Computed values

rhombohedral In5NP2As2 (space group R3m) | MACE-MPA-0 (machine-learned potential) | formation energy per atom -0.07 eV per atom